Simulation summary

Task: estimate the r2SCAN on a learned potential's geometries result for an extra N atom in amorphous Ru37Ta37N26 (mean over cells) (remark: a learned potential made the glass; too high, as those sites weren't relaxed in DFT).
Answer: median energy of its other sites above the most stable 2.00 eV

Q: What does r2SCAN on a learned potential's geometries give for an additional C atom in a-Ta₅₀Si₂₀N₃₀ (avg. across cells) (remark: a learned potential made the glass; too high, as those sites weren't relaxed in DFT)?
A: The median energy of its other sites above the most stable is 2.65 eV.